At the r2SCAN+U level, CsNi12AlTi2O18 (C2/m) shows a bulk modulus B of 99 GPa. According to HSE06, BeMgC (P4/nmm) has a calculated smallest direct gap of 2.62 eV. At the r2SCAN+rVV10 level, Ga2CaSe4(100) (C2/m) shows a valence band maximum below the vacuum level of 6.4 eV. According to r2SCAN, GaIn4Mg3(114) (I4/mmm) has a surface energy per unit area of 0.5 J m⁻². According to r2SCAN+rVV10, Bi4Hg3Sb2 (P-1) has a Wulff shape elongation of 1.14, a flatness of the equilibrium crystal shape of 1.06, a percentage of total facet area from the dominant form in the equilibrium morphology of 18 %, a mean surface energy of the equilibrium morphology of 0.46 J m⁻², an energy of formation for a particle 5 nanometres in size of 0.162 eV atom⁻¹ and a sphericity (Wulff construction) of 0.94. According to G₀W₀@r2SCAN, LiGeSeS (P1) (against: water) has a calculated G0W0 band gap of 2.82 eV. According to HSE06, Ba2BO3Br (P-3m1) has a calculated smallest direct gap of 4.91 eV. At the r2SCAN level, the (10-10) surface of CaCu5-type YCu5 (P6/mmm) (slab: large) shows an E_ads(H) from r2SCAN of -0.88 eV, an E_ads(S) from r2SCAN of -3.23 eV and an E_ads(H) − E_ads(S) (r2SCAN) of 2.35 eV.